Calculated properties

According to RPBE on rescaled r²SCAN geometries, a free-standing 1.17 nm thick (001) film of TaAs in I41md (8 atomic layers, unlike faces with the top one Ta-terminated, with 8.4 F atoms/nm² adsorbed in an ordered layer on the top face) (remark: this method missed its lab check on elements' work functions) has a mean work function φ (upper and lower surfaces) of 5.50 eV.

According to rev-vdW-DF2, an adlayer of CH3C on Al-terminated Ni2Al3(10-11) (1.21 nm² cell) (remark: the surface itself rearranges; a forced packing, past saturation) has an eΦ at an adsorbate coverage of 9.9 per nm² of 3.98 eV and a q<sub>Bader</sub> per adsorbate (average, 9.9 nm⁻²) of -1.98 e.

According to r²SCAN+rVV10, initially bare W(110), after adsorbing 1.2 Br per nm² (0.85 nm² cell) (remark: this method missed its lab check on level shifts) has a work function of 4.66 eV and a Δφ vs. the unmodified surface of -0.27 eV.

At the r2SCAN level, a free-standing 1.14 nm thick (110) film of WSi2 in I4/mmm (5 atomic layers, with 5.6 N atoms/nm² adsorbed in an ordered layer on the top face) (remark: this method missed its lab check on elements' work functions) shows a mean work function φ (upper and lower surfaces) of 4.80 eV.

At the r2SCAN level, a free-standing 3 nm thick (010) film of nickel monosilicide in Pnma (18 layers of atoms, upper face decorated with ordered hydrogen adatoms at an areal density of 3.5 nm⁻²) (remark: this method missed its lab check on elements' work functions) shows a mean work function φ (upper and lower surfaces) of 4.81 eV.

According to r²SCAN+rVV10, initially bare Ta(110), after adsorbing 19.6 O per nm² (0.92 nm² cell) (remark: a rebuilt layer, which a real surface needn't reach; this method missed its lab check on level shifts) has a work function of 4.18 eV and a Δφ vs. the unmodified surface of -0.77 eV.

At the RPBE on rescaled r²SCAN geometries level, a free-standing 0.96 nm diameter [100] nanowire of trimolybdenum silicide in Pm-3n (24 atoms per unit cell, composition Mo<sub>18</sub>Si<sub>6</sub>) (remark: this method missed its lab check on elements' work functions) shows a work function of 4.14 eV.

At the PBEsol on rescaled r²SCAN geometries level, a free-standing 1.46 nm thick (110) film of osmium monosilicide in Pm-3m (number of atomic layers N = 7) (remark: this method missed its lab check on elements' work functions) shows a work function of 5.14 eV.

At the RPBE//r²SCAN+rVV10 level, initially bare Ru(10-10), after adsorbing 4.4 I per nm² (0.92 nm² cell) (remark: r2SCAN+rVV10 missed its lab check on level shifts; r2SCAN+rVV10's magnetism here may be an artefact) shows a work function of 4.53 eV and a Δφ vs. the unmodified surface of -0.04 eV.

At the r2SCAN level, a free-standing 0.45 nm thick (0001) film of rhenium in P6<sub>3</sub>/mmc (number of atomic layers N = 2) (remark: this method missed its lab check on elements' work functions) shows a work function of 4.75 eV.

At the rev-vdW-DF2 level, an adlayer of atomic C on Rh(100) (1.16 nm² cell) shows an eΦ at an adsorbate coverage of 6.9 per nm² of 5.80 eV, a q<sub>Bader</sub> per adsorbate (average, 6.9 nm⁻²) of -0.56 e, an eΦ at an adsorbate coverage of 8.6 per nm² of 5.73 eV, a q<sub>Bader</sub> per adsorbate (average, 8.6 nm⁻²) of -0.54 e, an eΦ at an adsorbate coverage of 10.3 per nm² of 5.68 eV and a q<sub>Bader</sub> per adsorbate (average, 10.3 nm⁻²) of -0.53 e.

At the PBEsol on rescaled r²SCAN geometries level, a free-standing 1.95 nm thick (100) film of titanium monosilicide in Pnma (atomic layers: 24, termination: Ti on Si (both surfaces), as-cut outer layer spacing: 0.86 Å) (remark: this method missed its lab check on elements' work functions) shows a work function of 2.99 eV.

According to r2SCAN, a free-standing 0.47 nm diameter [100] nanowire of Os<sub>2</sub>Al<sub>3</sub> in I4/mmm (4 atoms per unit cell, composition Al<sub>2</sub>Os<sub>2</sub>) (remark: this method missed its lab check on elements' work functions; the relaxation wasn't fully converged; magnetic here, unlike the bulk, perhaps spuriously) has a work function of 3.85 eV.

At the PBEsol on rescaled r²SCAN geometries level, a free-standing 0.79 nm diameter [110] nanowire of TaC in Fm-3m (14 atoms per repeat, as Ta7C7) (remark: this method missed its lab check on elements' work functions) shows a work function of 4.39 eV.

According to r2SCAN, a free-standing 0.43 nm thick (11-20) film of Al<sub>3</sub>Ir in P6<sub>3</sub>/mmc (number of atomic layers N = 2) (remark: this method missed its lab check on elements' work functions) has a work function of 4.65 eV.

At the RPBE on rescaled PBEsol geometries level, a free-standing 0.79 nm thick (0001) film of cobalt in P6<sub>3</sub>/mmc (4 layers of atoms, upper face decorated with ordered nitrogen adatoms at an areal density of 9.6 nm⁻²) (remark: this method missed its lab check on elements' work functions) shows a mean work function φ (upper and lower surfaces) of 5.38 eV.

According to rev-vdW-DF2//r²SCAN+rVV10, Br-covered Ag(111) at a coverage of 6.9 Br atoms/nm², starting from the clean surface (in-plane supercell area: 0.86 nm2) (remark: a rebuilt layer, which a real surface needn't reach; r2SCAN+rVV10 missed its lab check on level shifts) has a work function of 5.67 eV and a Δφ vs. the unmodified surface of 0.93 eV.

At the rev-vdW-DF2//r²SCAN+rVV10 level, initially clean ZrN(100) after adsorption of 2.4 O atoms per nm² (in-plane supercell area: 0.84 nm2) (remark: a rebuilt layer, which a real surface needn't reach) shows a work function of 3.66 eV and a Δφ vs. the unmodified surface of 0.94 eV.